DFT results

Ag2 Co2 Cu1 Ru1 [No. 12]; SOGGA11; net magnetization: 0.76 μ_B/atom
Al2 As4 Ba2 Mg1 [No. 2], silver at the magnesium position (Ag_Mg), 1 in 4; r2SCAN+D3(BJ)-ATM (remark: doubtful); ΔE_sub: 1.89 eV
GeSi7 [Pmma], neutral Si vacancy (site 5 of 5), 32-atom cell; GFN1-xTB (tight binding); theoretical HOMO-LUMO energy gap ΔEHL: 0.000 eV
Ca1 Pb2 S4 Sn1 [No. 10]; HSE06; hole conductivity effective mass (directional harmonic mean): 0.098 m₀